With r²SCAN, we obtain for Be replacing Pd (site 1 of 3) in tetragonal PdSe (P42/m, No. 84) (site fraction 1/16) a mean density of states in a window of roughly ±0.4 eV centred on E_F of 0.258 states/eV per atom.